[RPBE] alpha-Co, tin-vacancy complex (V_Co–Sn_Co), in the most stable geometry along its diffusion pathway (remark: a rival form or path lies close; this method missed its lab check): algebraically smallest eigenvalue of P_ij, the elastic dipole tensor (positive if the crystal expands) = 3.4 eV, intermediate principal elastic dipole component (sign convention: positive = expansive) = 8.9 eV, highest principal component of the elastic dipole tensor, P_max (positive for expansion of the host) = 8.9 eV
[r2SCAN] baddeleyite-type HfO2, carbon–carbon complex (C_O–C_O), most stable configuration of each charge state (remark: not checked against measurements): lowest principal value of the force dipole tensor at defect charge q = +2, Fermi level at the top of the valence band (positive when it dilates the crystal) = 1.9 eV, elastic dipole P_mid (intermediate eigenvalue, positive for outward expansion of the crystal), charge +2, E_F = VBM = 2.3 eV, most positive principal value of the elastic dipole tensor for charge state +2, Fermi level pinned at the VBM (positive for an expansive defect) = 9.7 eV
[r2SCAN] 4H-SiC [P6_3mc], tungsten interstitial defect (W_i), most stable configuration of each charge state (remark: not checked against measurements): lowest principal elastic dipole moment at charge 0 (positive sign: defect expands the lattice) = 6.7 eV, middle principal value of the elastic dipole tensor P_ij at q = 0 (positive = expands the crystal) = 29.3 eV, largest principal value of the elastic dipole tensor in charge state 0 (positive for lattice expansion) = 29.3 eV
[r2SCAN] bixbyite In2O3 [Ia-3], germanium interstitial defect (Ge_i), in the most stable geometry along its diffusion pathway (remark: a rival form or path lies close; not checked against measurements): lowest principal value of the force dipole tensor at defect charge q = +2, Fermi level at the top of the valence band (positive when it dilates the crystal) = 14.2 eV, elastic dipole P_mid (intermediate eigenvalue, positive for outward expansion of the crystal), charge +2, E_F = VBM = 14.2 eV, most positive principal value of the elastic dipole tensor for charge state +2, Fermi level pinned at the VBM (positive for an expansive defect) = 25.0 eV